Simulation summary

1. cubic CrFe₆V (Pm3̄): DFT (r2SCAN) plasma frequency 3.79 eV, rms Fermi velocity 3.42 ×10⁵ m/s, resistivity times mean free path 12.6 ×10⁻¹⁶ Ω m², spin polarisation of current 33 %
2. triclinic C₁₃H₂₄ClNO (P1̄): r2SCAN+rVV10 volume 8.2 Å³ per atom
3. orthorhombic CuNiPtSn (Pmmm): DFT (r2SCAN) mean Bader basin volume (Ni) 11.8 Å³, mean Bader basin volume (Pt) 18.9 Å³, mean Bader basin volume (Cu) 11.3 Å³, mean Bader basin volume (Sn) 15.1 Å³
4. triclinic Br₈Fe₂KNi (P1): r2SCAN+U+rVV10 shifted to the HSE06 gap refractive index at 589 nm (at 38° from c) 2.11, refractive index at 589 nm (at 54° from a) 2.13, refractive index at 589 nm (at 52° from c) 2.16
5. orthorhombic AuBa₄Te₃ (Pmmm): r2SCAN+rVV10 states at Fermi level with spin-orbit coupling 0.51 per eV per atom
6. orthorhombic Cl₄HgTl₂ (Pbam): r2SCAN+rVV10 shifted to the HSE06 gap onset of direct absorption at 1 per μm 3.92 eV, computed onset above band gap 0.56 eV, onset of direct absorption at 10 per μm 4.30 eV, direct absorption at 589 nm 0.00 per μm, efficiency of an ideal solar cell 0.5 μm thick by direct absorption 0.1 %
7. tetragonal In₂PdSnSr (I4mm): DFT (r2SCAN) electrons per atom (filled shells, Pd 4d) 9.4, band centre from the Fermi level (filled shells, Pd 4d) -3.10 eV, electrons per atom (filled shells, In 5s) 1.2, band centre from the Fermi level (filled shells, In 5s) -5.50 eV, electrons per atom (filled shells, In 5p) 2.1, band centre from the Fermi level (filled shells, In 5p) -3.08 eV
8. Tl2CuCoO4 (Fddd): r2SCAN+U+rVV10 shifted to the HSE06 gap refractive index at 589 nm (along a) 2.62, refractive index at 589 nm (along b) 2.98, refractive index at 589 nm (along c) 2.13
9. orthorhombic Ge₄Ni₃Y₂ (Cmce): DFT (r2SCAN) plasma frequency 3.19 eV, rms Fermi velocity 3.52 ×10⁵ m/s, resistivity times mean free path 18.5 ×10⁻¹⁶ Ω m², lowest plasma frequency 3.13 eV, highest plasma frequency 3.26 eV, resistivity times mean free path along best axis 17.2 ×10⁻¹⁶ Ω m²
10. monoclinic Cl₆In₂Th (P2₁/c): r2SCAN+rVV10 distance to the next valence band 0.00 eV
11. triclinic Cl₈Co₂NaTl (P1̄): hybrid DFT (HSE06) computed band gap 2.33 eV
12. Ca5Mg4Ga (P4/mmm): DFT (r2SCAN) nearest neighbours (Ca–Ga) 3.22 Å, nearest neighbours (Ca–Mg) 3.41 Å